crystal  space group  case  method  remark  energy of substitution [eV]
USi3  Pm-3m  substitutional lutetium impurity at the uranium site, 1 in 8  r2SCAN+SOC  doubtful: it includes the strain energy of another functional's geometry  0.63